{"formula": "CsCl-type VRu", "case": "manganese-for-vanadium substitution (Mn_V), doped with 6.25% manganese", "xc": "TM", "spin polarisation near the Fermi level [%]": 30.06, "total spin magnetic moment of the cell [μB]": 12.07, "largest local spin magnetic moment μ_spin [μB]": 3.544}
{"formula": "orthorhombic VSnS₄", "sg": "Imma, no. 74", "case": "(110)-oriented surface, d_slab = 7.4 Å", "xc": "r2SCAN+rVV10", "remark": "doubtful", "spin polarisation near the Fermi level [%]": 22.10}